Computed values

* beta-Cu₂BaS₂, +1.5% axial strain in the [110] direction: r2SCAN (remark: doubtful: the differences between the cells may be largely numerical noise or rounding) lowest zone-centre optic mode frequency (negative when imaginary) 67.54 1/cm
* Al₄CuNiRh₂ (Amm2): PET-OMat-S (machine-learned potential) lowest zone-centre optic mode frequency (negative when imaginary) 93.07 1/cm
* AuV₅C₂ (Immm): PET-MAD-S 1.6 (machine-learned potential) lowest zone-centre optic mode frequency (negative when imaginary) 102.1 1/cm
* CS₂ (Pnma), external pressure of 2 GPa: MACE-MPA-0+D3(BJ) (machine-learned potential) (remark: doubtful: it relaxed to a cell whose proportions differ from the given one's by over 8%) lowest zone-centre optic mode frequency (negative when imaginary) 45.12 1/cm
* δ-VPO₅, +2% axial strain in the [001] direction: PBEsol lowest zone-centre optic mode frequency (negative when imaginary) 36.77 1/cm, mean clamped-ion dielectric constant 4.120, n_avg (long-wavelength limit, mean over directions) 2.030, birefringence (ne − no) 0.199
* Ni₆TaGe (P4/mmm): PET-OMat-S (machine-learned potential) lowest zone-centre optic mode frequency (negative when imaginary) 121.1 1/cm
* Cu₃Au₄ (I4/mmm): EAM (force field) (remark: doubtful: it relaxed to a cell whose proportions differ from the given one's by over 8%) lowest zone-centre optic mode frequency (negative when imaginary) 45.87 1/cm
* BiIn₂NiPd (P3m1): PBEsol lowest zone-centre optic mode frequency (negative when imaginary) 65.40 1/cm
* α-NbO₂, external pressure of 3 GPa: PBEsol lowest zone-centre optic mode frequency (negative when imaginary) 65.45 1/cm
* CuHgAlTe3 (Cm): MACE-MPA-0 (machine-learned potential) lowest zone-centre optic mode frequency (negative when imaginary) 33.17 1/cm
* ZrHfSi₂ (P4/mmm), +1% axial strain in the [100] direction: PBEsol lowest zone-centre optic mode frequency (negative when imaginary) 92.22 1/cm
* Co₃ZrSc₂ (P4/mmm): MACE-MPA-0 (machine-learned potential) lowest zone-centre optic mode frequency (negative when imaginary) 83.65 1/cm
* Zr3Te2 (I4/mmm): rev-vdW-DF2 lowest zone-centre optic mode frequency (negative when imaginary) 61.93 1/cm
* wurtzite HgTe (P6₃mc): PBEsol lowest zone-centre optic mode frequency (negative when imaginary) 17.61 1/cm
* NiPdIr₄ (Amm2): MACE-MPA-0 (machine-learned potential) lowest zone-centre optic mode frequency (negative when imaginary) 71.28 1/cm
* Cu₃ZrS₄ (P4̄3m): PET-OMat-S (machine-learned potential) lowest zone-centre optic mode frequency (negative when imaginary) 71.86 1/cm
* CO₂ (P4₂/mnm), external pressure of 4 GPa: PBEsol+D3(BJ)-ATM lowest zone-centre optic mode frequency (negative when imaginary) 139.6 1/cm
* HgRbCO₃F (P6̄m2): SevenNet-0 (machine-learned potential) lowest zone-centre optic mode frequency (negative when imaginary) -210.0 1/cm
* In3N2As (I-4m2): MACE-MPA-0 (machine-learned potential) lowest zone-centre optic mode frequency (negative when imaginary) 58.85 1/cm
* SrKSb (P6₃/mmc): PBEsol lowest zone-centre optic mode frequency (negative when imaginary) 69.96 1/cm
* ZrAg6Al (P4/mmm): HSE06 lowest zone-centre optic mode frequency (negative when imaginary) -44.77 1/cm
* PbCdAu₂S₃Te (Cm): PBEsol (remark: doubtful: the cell's symmetry or starting geometry may have kept it from a lower structure) lowest zone-centre optic mode frequency (negative when imaginary) 16.81 1/cm
* YbLiSe₂ (R3̄m): HSEsol lowest zone-centre optic mode frequency (negative when imaginary) 126.4 1/cm
* Ir₂PdTa₃ (P4/mmm): HSE06 lowest zone-centre optic mode frequency (negative when imaginary) 64.68 1/cm